Computed values

With the Bethe-Salpeter equation for an X-ray absorption spectrum (on r2SCAN's bands), we obtain for trifluorosulfonium tetrafluoroborate [P23] (element: S) a σ_abs at the first S K-edge XAS peak (BSE) of 1.47 Mb.
With the Bethe-Salpeter equation for an X-ray absorption spectrum (on r2SCAN's bands), we obtain for (SOF3)(BF4) [R3m] a σ_abs at the first S K-edge XAS peak (BSE) of 1.29 Mb.
Calculations on SiSF8 [P21/m] with the Bethe-Salpeter equation for an X-ray absorption spectrum (on r2SCAN's bands) yield a σ_abs at the first S K-edge XAS peak (BSE) of 1.38 Mb.